Formula & Case & Theory & Remark & Result \\
\hline
amorphous In-Ga-Zn-O (In:Ga:Zn = 2:1:1) & O atom (bonded to 2 In, 1 Ga and 1 Zn; 2.68 Å from the defect) at an O vacancy (charge +2; the missing O was bonded to 1 In and 2 Ga; nearest metals In at 2.1 Å, Ga at 2.6 Å, Ga at 2.7 Å, Zn at 3.2 Å and In at 3.3 Å) & r²SCAN & not checked against measurements; a learned potential made the glass; without the cell's charged background, about 0.2 eV higher per unit of positive charge; with the core hole its sign may differ & initial-state O 1s binding-energy shift (relative to its element's mean in the defect-free film) 0.41 eV; initial-state O 1s binding-energy shift (relative to the same atom without the defect) 0.04 eV \\
a-InZnO (In:Zn = 2:1) & O atom (bonded to 3 In; 3.99 Å from the defect) at interstitial H (charge -1; as a hydroxyl; nearest metals In at 2.3 Å, Zn at 2.3 Å, In at 2.4 Å, In at 2.5 Å and In at 2.9 Å) & LAK on r2SCAN geometries & such values missed their lab check; a learned potential made the glass; it may ionize in a larger cell; metals trap two of the electrons, and in HSE06 such forms are almost never as stable as charge +1; includes a lasting rearrangement of the glass & quadrupole coupling C_Q of ¹⁷O 3.72 MHz \\
gaseous Mo(MeCp) & name: (methylcyclopentadienyl)molybdenum & ωB97M-V//ωB97X-D3(BJ) & - & Mo 4d share of the orbital emptied by vertical ionization 37 %; C 2p share of the orbital emptied by vertical ionization 28 %; Mo 5s share of the orbital emptied by vertical ionization 27 %; share of the orbital emptied by vertical ionization that lies outside the free atoms' occupied shells 5 %; root-mean-square radius of the orbital emptied by vertical ionization 2.0 Å \\
the gas-phase dissociative electron attachment e⁻ + Pd(allyl)(NH2) → Pd(NH2) + allyl⁻ & - & r2SCAN-D4//ωB97X-D3(BJ) & not checked against measurements & thermochemical threshold energy at 0 K 2.51 eV \\
gaseous Ru(O)H & name: hydridooxoruthenium & ωB97X-D3(BJ) & - & Ru-O distance 1.669 Å; Ru-H distance 1.595 Å; H-Ru-O angle 105 degrees \\
Rh2Si-terminated MnP-type RhSi(101) / 7 atomic planes of N-terminated rock-salt TiN(111) / Rh2Si-terminated MnP-type RhSi(101) junction & stack listed bottom to top, 4:14:4 surface unit cells, maximum strain 3.8%, twist between close-packed rows of successive crystals 8° then 8°, leads aligned & r²SCAN & an idealized interface; a lower structure may exist & interlayer spacing (between the lower RhSi and the TiN) 1.82 Å; shortest Si-N distance (between the lower RhSi and the TiN) 1.73 Å; shortest Si-Ti distance (between the lower RhSi and the TiN) 2.73 Å; shortest Rh-N distance (between the lower RhSi and the TiN) 1.97 Å; shortest Rh-Ti distance (between the lower RhSi and the TiN) 2.90 Å \\
amorphous SiO2 with 4.1 Si-CH3 per nm² & reaction RuO4 → RuO4* (with its Ru=O added across a bond of the surface's Si, which opens), 1.45 nm² cell & rev-vdW-DF2//r2SCAN+rVV10 & r2SCAN+rVV10 missed its lab check on barriers; may include the release of crowding strain; one patch of a glass that a learned potential made; the slab may have a lower form & transition-state energy (relative to the separated reactants) 1.37 eV \\
Ge(OEt)4 adsorbed on hydroxylated α-Al2O3(0001), with 15.3 bridging OH per nm² & 0.73 intact molecules per nm² & r2SCAN+rVV10 & not checked against measurements & adsorption energy (negative if bound) -1.16 eV \\
InGaZnO4 quenched into the amorphous state at 270 K ps⁻¹ & O atom (bonded to 1 In, 1 Ga and 1 Zn; 3.21 Å from the defect) at an O vacancy holding one H (charge -1; as H on metal; the missing O was bonded to 1 In, 1 Ga and 2 Zn; nearest metals Ga at 1.9 Å, In at 2.2 Å, Zn at 2.2 Å, Zn at 2.7 Å and Zn at 3.6 Å) & r²SCAN & such values missed their lab check; a learned potential made the glass; it may ionize in a larger cell; metals trap two of the electrons, and in HSE06 such forms are almost never as stable as charge +1 & quadrupole coupling C_Q of ¹⁷O -4.01 MHz; field-gradient asymmetry η 0.89 \\
clean Ru(0001) & reaction Ru(chd)(CO)3 → Ru(chd)(CO)2* + CO* (Ru(chd)(CO)3 = tricarbonyl(1,3-cyclohexadiene)ruthenium) at a full inhibitor layer of butanal (bound by butanal → C4H7O* + ½ H2; 3.8 per nm²), 1.57 nm² surface unit cell & optB88-vdW//r2SCAN+rVV10 & not checked against measurements; a product has no bond to the surface, and might desorb & reaction energy (from the separated reactants to the adsorbed products) -0.88 eV \\
product complex of the gas-phase ligand exchange Cu(dmap)2 + AlH3 → CuH(dmap) + AlH2(dmap) & doublet; dmap: 1-dimethylamino-2-propoxide & r2SCAN-D4//ωB97X-D3(BJ) & not checked against measurements & enthalpy at 298 K relative to the separated reactants -279.1 kJ/mol \\
pre-reaction complex of the gas-phase protolysis RhCl(CO)2 + HCOOH → Rh(HCOO)(CO)2 + HCl & singlet state & ωB97X-D3(BJ) & - & H-Cl distance (bond that the reaction forms) 1.92 Å; H-Cl Mayer bond order (bond that the reaction forms) 0.22 \\